Simulation summary

Q: What does MACE-MPA-0 (machine-learned potential) give for PdPtSe2Te2 (Pm)?
A: The formation energy is -0.4 eV per atom.